Simulation summary

α-cristobalite SiO2(101) with 4.9 single silanols per nm², those unreacted O-H bonds that were held in place (3 per cell) around the step O-H* + HfBr4 → O-HfBr3* + HBr, 1.6 nm² cell; finite-field PBEsol (remark: not checked against measurements; the product may have lower forms; each bond is taken as a local mode); sum of the infrared intensities of their stretching vibrations after the step, for light polarized along the surface normal 31 km/mol
amorphous InGaZnO4 with 6.9 OH per nm², those unreacted O-H bonds that were held in place (4 per cell) around the step O-H* + O-MoO2Cl* → (O)2MoO2* + HCl (earlier: MoO2Cl2 binds at O-H and loses Cl as HCl), 1.2 nm² cell; finite-field PBEsol (remark: not checked against measurements; one small patch, and a learned potential made the glass; the product may have lower forms; each bond is taken as a local mode); sum of the infrared intensities of their stretching vibrations after the step, for light polarized along the surface normal 53 km/mol
H/Si(110) (H-capped everywhere but the reacting site), those unreacted Si-H bonds that were held in place (8 per cell) around the step Ge2H6(g) → GeH3* + GeH3* (at two bonded surface atoms (bare Ge and bare Ge)), cell area 1.3 nm²; finite-field PBEsol (remark: not checked against measurements; the product may have lower forms; each bond is taken as a local mode); sum of the infrared intensities of their stretching vibrations after the step, for light polarized along the surface normal 39 km/mol